Simulation summary

[PBEsol ΔSCF on HSE06 geometries] monoclinic-phase (001) HfO2 on top of a-SiO2, Hf atom (bonded to 5 O at 1.93 to 2.28 Å; 2.0 Å from the defect's centre; 1.2 Å into the monoclinic HfO2 from the interface) at an O vacancy (charge 0; 2.5 Å into the monoclinic HfO2 from the interface) in a stack (remark: atoms' shifts narrowly missed their lab check; one small model of the interface; the frozen core made Hf's shifts 21% too large in test molecules): Hf 4f BE shift vs. the same atom without the defect = -0.52 eV, initial-state Hf 4f binding energy shift relative to the same atom in the defect-free structure = -0.10 eV, contribution of final-state screening to the hafnium 4f XPS shift compared with the same atom without the defect = -0.42 eV